FeCo3S8 (space group No. 148), selenium incorporated on the sulfur sublattice (next to 3 Co and 1 S), on 1 of 16 sublattice sites
functional: PBEsol
lattice constant a: 7.640 Å
lattice constant c: 9.345 Å
mean distance from the doped site to its 4 nearest neighbours: 2.308 Å
change in volume per atom: 1.112 %